Simulation summary

| Crystal | Symmetry | System | Method | Result | experiment |
|---|---|---|---|---|---|
| rock-salt CdTe | Fm-3m, cubic | - | WC | density of states within about 0.2 eV of the Fermi level 0.436 states/eV per atom; mean Fermi velocity 5.898 10⁵ m/s | - |
| cubic Pd | Fm-3m, cubic | applied [110]–[001] shear of +3.38% | AM05 | density of states within about 0.2 eV of the Fermi level 2.081 states/eV per atom; mean Fermi velocity 3.003 10⁵ m/s; Drude plasma energy (mean over directions) 7.556 eV; resistivity times mean free path, ρλ (mean over directions) 4.042 10⁻¹⁶ Ω m²; energy relative to the unstrained cell 3.891 meV/atom; shear stress 2.663 GPa | unstrained Pd (Fm-3m): plasma energy 5.67 eV (from infrared Drude fit, optical) |